First-principles data

tetragonal perovskite BaTiO₃, uniaxially strained by +1% along [100] / MACE-MPA-0 (machine-learned potential) / ΔE vs. the undeformed cell: 0.736 meV atom⁻¹ / uniaxial stress σ (positive in tension): 1.759 GPa
Co₃PtNi₄Si₄ [Pm], strained +1.2% in shear between [010] and [100] / SevenNet-0 (machine-learned potential) / ΔE vs. the undeformed cell: 0.335 meV atom⁻¹ / τ: 0.783 GPa